At the HISS level, Al5 Pt1 Ti1 W1 [Pmm2] shows a theoretical band-gap energy of 0.00 eV. According to DFT (LDA), S1 Sn6 Te5 [P-3m1] has a V/N of 29.1 A^3/atom.